Simulation summary

scalar-relativistic Hartree-Fock predicts that a pair of neutral H and Ti atoms in vacuum (lowest-energy state found, separate α and β spatial orbitals) (remark: unlike r2SCAN's) has a N$_{α}$ − N$_{β}$ at R = 0.2 Å of 5, a N$_{α}$ − N$_{β}$ at R = 0.25 Å of 1, a N$_{α}$ − N$_{β}$ at R = 0.3 Å of 1, a N$_{α}$ − N$_{β}$ at R = 0.35 Å of 1, a N$_{α}$ − N$_{β}$ at R = 0.4 Å of 1 and a N$_{α}$ − N$_{β}$ at R = 0.45 Å of 1.
scalar-relativistic r2SCAN gives a pair of neutral F and Pt atoms in vacuum (lowest-energy state found, separate α and β spatial orbitals) a N$_{α}$ − N$_{β}$ at R = 0.25 Å of 1, a N$_{α}$ − N$_{β}$ at R = 0.3 Å of 1, a N$_{α}$ − N$_{β}$ at R = 0.35 Å of 1, a N$_{α}$ − N$_{β}$ at R = 0.4 Å of 1, a N$_{α}$ − N$_{β}$ at R = 0.45 Å of 1 and a N$_{α}$ − N$_{β}$ at R = 0.5 Å of 1.